Task: estimate the r2SCAN+rVV10 result for Bi2PoSe2 (space group R3m).
Answer: effective mass of electrons in the (001) plane 0.15 mₑ and conduction-band effective mass along c 0.26 mₑ

Task: estimate the r2SCAN+rVV10 result for NaPb2YBr8 (space group P2/m).
Answer: [101]-direction electron mass 0.27 mₑ, electron effective mass along a direction 3° from [10$\bar{1}$] 3.0 mₑ and electron effective mass along [010] 5.9 mₑ

Q: What does r2SCAN+U+rVV10 give for orthorhombic C$_2$H$_6$MnO$_6$S (space group Fddd, no. 70)?
A: The electron effective mass along [010] is 1.4 mₑ, the conduction-band effective mass along a is 2.9 mₑ and the conduction-band effective mass along c is 4.1 mₑ.

Task: estimate the r2SCAN+rVV10 result for monoclinic sodium gallium bromide NaGaBr$_3$ (space group P2$_1$/m, no. 11).
Answer: electron effective mass along [010] 0.84 mₑ, electron effective mass along a direction 15° from [10$\bar{1}$] 1.1 mₑ and conduction-band effective mass 23° off the bc-plane normal 1.7 mₑ